Calculated properties

Within r2SCAN+U+rVV10, KCu<sub>2</sub>FeCl<sub>6</sub> in P-1, no. 2 is found to have a volume of 22.2 Å³ per atom.
NaYNiWO6 in P21 was studied in r2SCAN+U, where its largest on-site spin moment (sphere-integrated) equals 1.70 Bohr magnetons and its E(best non-AM order) − E(best AM order) equals -4.3 meV per magnetic atom.
Within r2SCAN+U, ZnMnAs<sub>2</sub>O<sub>7</sub> in P2<sub>1</sub>/c, no. 14 is found to have an elastic stiffness constant C<sub>46</sub> of -13.6 GPa.
Within r2SCAN meta-GGA, CsNa2CuO2 in Pnnm is found to have a splitting of the top two valence bands of 0.00 eV.
Within r2SCAN meta-GGA, ZnGaON in Pca2<sub>1</sub>, no. 29 is found to have a Zn-site V<sub>zz</sub> of -4.90 ×10²¹ V/m², an EFG asymmetry (Zn) of 0.28, an absolute value of the nuclear quadrupole coupling constant of zinc of 14.5 MHz, a highest Zn NQR frequency of 4.27 MHz, a Ga-site V<sub>zz</sub> of 6.65 ×10²¹ V/m² and an EFG asymmetry (Ga) of 0.06.
NbFeB3 in Cmcm was studied in r2SCAN meta-GGA, where its elastic stiffness constant C<sub>11</sub> equals 448 GPa, its elastic stiffness constant C<sub>12</sub> equals 130 GPa, its elastic stiffness constant C<sub>13</sub> equals 141 GPa, its elastic stiffness constant C<sub>22</sub> equals 541 GPa, its elastic stiffness constant C<sub>23</sub> equals 88.8 GPa and its elastic stiffness constant C<sub>33</sub> equals 588 GPa.
Within r2SCAN meta-GGA, LaYGa in Pnma is found to have a lanthanum 5d occupation number per atom of 2.1, a normalized first moment of the occupied La 5d projected density of states about E<sub>F</sub> of -1.36 eV, a lanthanum 4f occupation number per atom of 0.1, a normalized first moment of the occupied La 4f projected density of states about E<sub>F</sub> of -0.98 eV, an yttrium 4d occupation number per atom of 1.9 and a normalized first moment of the occupied Y 4d projected density of states about E<sub>F</sub> of -1.52 eV.
CrFe2AlB4 in Pmmm was studied in r2SCAN meta-GGA, where its theoretical electronic band gap equals 0.00 eV.